DFT results

formula; case; theory; remark; result
(0001) surface of β-Si3N4 bearing 6.0 NH2 and 6.0 NH per square nanometer; "band of the rock of CH2 bonded to C and N (mixed with the rock of CH3 bonded to C; the higher in wavenumber of 2 such; one mode per cell) at the reacting site after the step N-H* + Hf(NEtMe)4 → N-Hf(NEtMe)3* + HNEtMe, cell area 1.5 nm²"; r²SCAN+rVV10; "not checked against measurements; the product may have lower forms"; IR intensity per cell with the field normal to the surface 0.4 km/mol
clean Si(001)-(2×1) surface; band of the P-H stretch of PH2 bonded to Si (2 modes per cell) at the reacting site after the step PH3(g) → PH2* + H* (at the two atoms of one dimer (bare Si and bare Ge)), cell area 2.4 nm²; PBEsol; "not checked against measurements; the product may have lower forms"; IR intensity per cell with the field normal to the surface 3.3 km/mol
amorphous SiO2 with 4.1 OH per nm²; "band of the Si-O stretch of O bonded to Hf and Si (mixed with the symmetric Hf-O stretch of O bonded to Hf and Si; motion of the slab's own bonds; the higher in wavenumber of 2 such; one mode per cell) at the reacting site before the step O-H* + (O)2HfCl2* → (O)3HfCl* + HCl (earlier: HfCl4 binds at O-H and loses Cl as HCl, then the grafted group loses Cl as HCl to another O-H), 1.5 nm² cell"; r²SCAN+rVV10; "not checked against measurements; one small patch, and a learned potential made the glass"; IR intensity per cell with the field normal to the surface 410 km/mol
(-111)-oriented monoclinic HfO2 with a bare surface; "band of the C-H stretch of CH3 bonded to N (the 3rd highest in wavenumber of 3 such; one mode per cell) at the reacting site after the step SiMe3(NMe2) → SiMe3* + NMe2*, cell area 1.3 nm²"; r²SCAN+rVV10; "not checked against measurements; the product may have lower forms"; IR intensity per cell with the field normal to the surface 9.6 km/mol
AlN(10-10) slab with a single H adsorbed on every top-layer N and a single NH2 on every top-layer Al; "band of the C-H stretch of CH3 bonded to N (the 3rd highest in wavenumber of 3 such; one mode per cell) at the reacting site after the step N-H* + Hf(NMe2)4 → N-Hf(NMe2)3* + HNMe2, cell area 0.9 nm²"; PBEsol; "not checked against measurements; the product may have lower forms; rough, from few k-points"; absolute IR intensity A per cell (E ∥ surface, both directions summed) 140 km/mol
OH-terminated α-Al2O3(0001) with 15.3 bridging OH nm⁻²; "band of the bend of OH bonded to two Al (the 2nd highest in wavenumber of 3 such; one mode per cell) at the reacting site before the step O-H* + HfCl4 → O-HfCl3* + HCl, cell area 1.4 nm²"; rev-vdW-DF2; "not checked against measurements; less sure, as it couples to atoms that were held"; IR intensity per cell with the field normal to the surface 0.0 km/mol
H/Ge(100)-(2×1) at 1 ML coverage (one H on each dimerized Ge); band of the Ge-H stretch of GeH bonded to three Ge (3 modes per cell) at the reacting site before the step Ge-H* + MoO2Cl2 → Ge-MoO2Cl* + HCl, cell area 1.3 nm²; rev-vdW-DF2; not checked against measurements; IR intensity per cell with the field normal to the surface 75 km/mol
H-covered 3C-SiC(001)-2×1; "band of the bend of SiH bonded to two C and Si (the lower in wavenumber of 2 such; one mode per cell) at the reacting site after the step CH3(g) + H* → CH4(g) (at a surface Si atom), 1.5 nm² cell"; r²SCAN+rVV10; "not checked against measurements; the product may have lower forms; less sure, as it couples to atoms that were held"; IR intensity per cell with the field normal to the surface 0.3 km/mol
hydroxyl-terminated beta-Ga2O3(010) with 5.8 terminal and 5.8 bridged OH per nm²; "band of the bend of OH bonded to two Ga (the 3rd highest in wavenumber of 6 such; 2 modes per cell), cell area 1.4 nm²"; PBEsol; not checked against measurements; IR intensity per cell with the field normal to the surface 24 km/mol